Simulation summary

## RbKNaSb (space group P63mc)
DFT-HSE06 results
calculated smallest direct gap: 0.859 eV

## HfSeH2 (space group Pmn2_1), +2% uniaxial strain parallel to [100]
PET-OMAD-S (machine-learned potential) results
lowest optical phonon at the zone centre (negative if imaginary): 95.19 cm⁻¹

## Z-phase TaCrN (space group P4/nmm), +1.5% biaxial (001) strain at constant perpendicular cell length
DFT (LDA) results
density of states within about 0.2 eV of the Fermi level: 0.385 states/eV per atom

## CaCu2Sn (space group P4/mmm)
DFT-HSE06 results
elastic constant C13: 38.28 GPa
elastic constant C33: 89.29 GPa
elastic constant C44: 24.99 GPa
Poisson's ratio (Hill average): 0.285
longitudinal speed of sound in a polycrystal: 3.998 km/s
transverse speed of sound in a polycrystal: 2.192 km/s

## Zn2YSi2 (space group P4/mmm)
DFT-HSE06 results
density of states within about 0.4 eV of the Fermi level: 0.243 states/eV per atom
highest zone-centre vibration of the computed cell: 495.0 cm⁻¹

## NbWAl (space group I4mm), on the lattice of VWAl
DFT-HSE06 results
density of states within about 0.2 eV of the Fermi level: 0.313 states/eV per atom
mean Fermi velocity: 5.024 10⁵ m/s

## Ba2MgAs2 (space group Cmc2_1)
DFT-r2SCAN results
formation energy: -1.27 eV per atom

## Si5GeP8 (space group Cc)
DFT-r2SCAN results
electron effective mass: 0.44 electron masses

## Al2TeSe (space group C2)
DFT-HSE06 results
formation energy: -0.34 eV per atom

## LiTlZrF6 (space group P312), +3% biaxial strain in the (0001) plane
DFT-HSE06 results
calculated smallest direct gap: 6.919 eV

## BaSrGa4S4Se4 (space group C222), at 4 GPa
DFT-HSE06 results
calculated band gap: 3.18 eV

## SnGe2Si2 (space group Imm2)
DFT-PBEsol results
formation energy: 0.08 eV per atom

## In3TiAl2Sb6 (space group Pmm2)
optB88-vdW results
density of states within about 0.4 eV of the Fermi level: 0.321 states/eV per atom
spin polarisation near the Fermi level: 66.65 %
largest spin moment on one atom: 0.801 μB

## TaNb2Si3C6 (space group P3m1)
DFT-PBEsol results
elastic constant C33: 412.5 GPa
elastic constant C44: 40.52 GPa
Poisson's ratio (Hill average): 0.327
longitudinal speed of sound in a polycrystal: 7.229 km/s
transverse speed of sound in a polycrystal: 3.666 km/s
elastic Debye temperature: 533.0 K

## GeTe2 (space group P21/c)
rVV10 results
volume: 33.1 Å³ per atom

## Sc2Ti4O11 (space group C2/m)
r2SCAN+D3(BJ)-ATM results
formation energy: -3.41 eV per atom

## ZnCdHg2S4 (space group I-4)
GW (G0W0 from HSE06) results
calculated band gap: 1.60 eV

## BaMgF4 (space group Cmcm)
DFT-r2SCAN results
lattice constant a: 4.154 Å
lattice constant b: 14.27 Å
lattice constant c: 5.750 Å
density: 4.631 g/cm³
mean distance to the nearest neighbour: 2.076 Å
measured: BaMgF4 (orthorhombic, Cmc21): density = 4.539 g/cm³ (293 K, X-ray density)

## LaIrZn (space group P-6m2)
optB88-vdW results
volume: 22.5 Å³ per atom

## ZrSe2Br2 (space group C2/m), -3.6% biaxial strain in the (001) plane
HSE06+D3 results
remark: doubtful: the result may have an error that comes from the set-up or the analysis
strain normal to the (001) plane: 2.682 %

## Mg2RuGa3 (space group R-3m), (0001) in-plane biaxial strain of -2%
MS-PBEl results
density of states within about 0.2 eV of the Fermi level: 0.355 states/eV per atom
energy relative to the unstrained cell: 9.638 meV/atom
mean in-plane stress, positive in tension: -4.961 GPa

## Ba2GaO4 (space group I4/mmm)
DFT-r2SCAN results
remark: doubtful
resistivity from phonons at 300 K (in the basal plane): 89.26 μΩ cm
resistivity from phonons at 300 K (along c): 94.63 μΩ cm
electron-phonon coupling constant λ: 0.343
electrons' mean free path at 300 K: 2.148 nm

## HfSnS2Te2 (space group P3m1), +3% uniaxial strain along [11-20]
r2SCAN+D3(BJ) results
lowest optical phonon at the zone centre (negative if imaginary): 15.59 cm⁻¹

## Zr4S2Te5Se (space group P1)
TASK results
calculated band gap: 0.18 eV

## CaCuBiTe3 (space group P2_1/m)
PET-OMat-S (machine-learned potential) results
lowest optical phonon at the zone centre (negative if imaginary): 30.07 cm⁻¹

## AgHg2GaTe4 (space group I-42m)
SG4 results
volume: 32.1 Å³ per atom

## BaMgAsF (space group P4/nmm)
DFT-r2SCAN results
volume: 23.2 Å³ per atom

## Fr2Mn2BrCl5 (space group Amm2), +1.6% uniaxial strain along [100]
AM05+U results
remark: not the ground state
magnetic moment: 1.00 μB per atom

## In3GaTeS3 (space group Pm), (001) in-plane biaxial strain of +1%
DFT-r2SCAN results
volume: 26.6 Å³ per atom

## Zn4AsPN6 (space group Cm), (010) in-plane biaxial strain of -1%
DFT-PBEsol results
static dielectric constant: 10.9

## LiBa2AgAs2 (space group P-6m2)
PET-MAD-S 1.6 (machine-learned potential) results
formation energy: -1.08 eV per atom

## CaAuAlSi2 (space group I-4m2)
HSE12s results
lowest optical phonon at the zone centre (negative if imaginary): -129.4 cm⁻¹